Calculations on C₉H₅N in P1̄, triclinic with r2SCAN+D3(BJ) (remark: doubtful) yield a conduction-band effective mass of 2.09 mₑ. Calculations on C₂₆H₁₀F₄S₄ in P2₁/c, monoclinic (pressurized to 2 GPa) with r2SCAN+D3(BJ) yield a conduction-band effective mass of 3.83 mₑ. With r2SCAN, we obtain for Pb₅SnTe₆ in C2/m, monoclinic (remark: doubtful) a conduction-band effective mass of 0.15 mₑ. Calculations on ScSbSe₃ in P2₁/m, monoclinic (-0.8% biaxial strain parallel to (001)) with HSE06+D3 yield a conduction-band effective mass of 0.57 mₑ.